First-principles data

PBE run on FeB-type TiSi in Pnma, (001) surface, 5.0 Å film finished: average nearest-neighbor distance = 2.472 Å, film thickness measured between the outermost atomic centers = 4.347 Å, minimum nearest-neighbour distance = 2.386 Å